First-principles data

According to BEEF-vdW, Mn3Fe3PtCo (P4mm) (+1.5% biaxial strain in the (001) plane) (remark: doubtful) has a total magnetic moment per atom of 0.9 μB/atom.
According to rev-vdW-DF2, TiReS4 (P-3m1) (at 4 GPa) has a total magnetic moment per atom of 0.1 μB/atom.
At the r2SCAN level, CuTa2O6 (copper(II) tantalate) (P42/mnm) shows a total magnetic moment per atom of 0.1 μB/atom.
At the PBEsol level, Cu2Co2In3Sn (Pmm2) shows a total magnetic moment per atom of 0.2 μB/atom.